WC run on cubic ReSTe (#216), (110) surface, film thickness 8.8 Å (remark: doubtful: it includes the strain energy of another functional's geometry) finished: surface energy per unit area = 1.23 J/m^2